DFT results

* SiC (carborundum) (F-43m), Ti_Si at the Si core of the Lomer edge dislocation, Burgers vector 1/2⟨110⟩, line along ⟨110⟩, glide plane (001), core structure: 5/7 ring, one defect per 12.3 Å of line: HSE06 on r²SCAN geometries (remark: the same calculation in r2SCAN missed its lab check in Si; the crystal between the cell's cores is strongly sheared) segregation energy to the dislocation with EF at VBM + 0.34 eV, sign chosen so that positive means attraction 1.27 eV, segregation energy to the dislocation with EF at VBM + 2.18 eV, sign chosen so that positive means attraction 1.27 eV